According to r2SCAN+rVV10, rhombohedral Bi2Se3 has a formation energy from the elements of -0.44 eV/atom. Measurements on it find a formation enthalpy of -33.5 kcal/mol, or -0.291 eV/atom (298 K, high-temperature calorimetry).
At the r2SCAN+rVV10 level, SnAl2Te4 (C2/c) shows a formation energy from the elements of -0.43 eV/atom.
At the DFT-r2SCAN level, ZnNi4La (P-6m2) shows a formation energy from the elements of -0.29 eV/atom.
According to DFT-PBE, BeWB (P-6m2) (spin polarisation off) has a formation energy from the elements of -0.28 eV/atom.
At the DFT-r2SCAN level, Sr3P2N3 (Cmce) shows a formation energy from the elements of -1.12 eV/atom.
According to r2SCAN+D4, IrTeI (Pmmn) has a formation energy from the elements of -0.23 eV/atom.
According to DFT-PBE, CrNa2SiSe4 (Pc) has a formation energy from the elements of -0.63 eV/atom.
According to DFT-PBE, Ga2Tl7Cl11 (P1) has a formation energy from the elements of -1.07 eV/atom.
At the DFT-HSE06 level, Cu2RbCl3 (Cmc2_1) shows a formation energy from the elements of -1.14 eV/atom.
At the DFT-r2SCAN level, NiCo2W2Si (Cmcm) shows a formation energy from the elements of -0.23 eV/atom.
According to DFT-r2SCAN, Fe2Sr2O5 (P4/mmm) has a formation energy from the elements of -2.36 eV/atom. Measurements on Fe2Sr2O5 (Ima2) find a formation enthalpy of -509.6 kcal/mol, or -2.455 eV/atom (298 K).
At the r2SCAN+U level, MnCdOF2 (P-1) shows a formation energy from the elements of -2.23 eV/atom.
According to r2SCAN+U, Mn2HF3 (P21) has a formation energy from the elements of -2.19 eV/atom.
At the DFT-HSE06 level, SnZn2Se4 (I-4) shows a formation energy from the elements of -0.65 eV/atom.
At the DFT-PBE level, Ta2O3 (R-3) (spin polarisation off) shows a formation energy from the elements of -2.37 eV/atom.
At the DFT-r2SCAN level, BaTeS3 (Pnma) shows a formation energy from the elements of -1.07 eV/atom.
According to DFT-r2SCAN, Sr2TlPoO6 (P2_1/c) has a formation energy from the elements of -1.84 eV/atom.
At the r2SCAN+U level, NiLiF4 (P2) shows a formation energy from the elements of -2.28 eV/atom.
At the DFT-PBE level, CrAlRb2O4 (C2) shows a formation energy from the elements of -2.00 eV/atom.
At the DFT-HSE06 level, ZrUN2 (R-3m) shows a formation energy from the elements of -1.79 eV/atom.
According to DFT-r2SCAN, NiV3H8 (Pm-3m) (spin polarisation off) has a formation energy from the elements of -0.12 eV/atom.
According to DFT-r2SCAN, BiI3-type CrCl3 has a formation energy from the elements of -1.53 eV/atom. In the lab, CrCl3 (phase not stated) shows a formation enthalpy of -556.5 kJ/mol (298 K).
According to DFT-r2SCAN, SrLiC2N (P1) has a formation energy from the elements of -0.46 eV/atom.
According to DFT-PBE, AlTa4Ge (I422) has a formation energy from the elements of -0.26 eV/atom.
At the DFT-r2SCAN level, Cr2AsO6 (P42/mnm) shows a formation energy from the elements of -1.93 eV/atom.
According to r2SCAN+rVV10, RbBiMgMnO6 (P312) has a formation energy from the elements of -1.86 eV/atom.
According to r2SCAN+rVV10, HoLiP2S6 (P-31c) has a formation energy from the elements of -1.06 eV/atom.
At the r2SCAN+U level, MnTcO3 (Pnma) shows a formation energy from the elements of -1.87 eV/atom.
At the DFT-HSE06 level, Sr2MgOsO6 (I4/m) shows a formation energy from the elements of -2.24 eV/atom.
According to HSEsol, Sc2PbS4 (Pnma) has a formation energy from the elements of -1.74 eV/atom.
At the DFT-PBE level, IrW2B (Cmcm) shows a formation energy from the elements of -0.16 eV/atom.
At the DFT-r2SCAN level, Rb2Pb2Ge2O9 (Cmcm) shows a formation energy from the elements of -1.50 eV/atom.